First-principles data

When Hf₃Al₅ [No. 47] is calculated with DFT-r2SCAN, the formation energy is -0.43 eV/atom.
We ran r²SCAN+rVV10 on TbErNCl₃ [No. 12] and found that its formation energy is -2.55 eV/atom.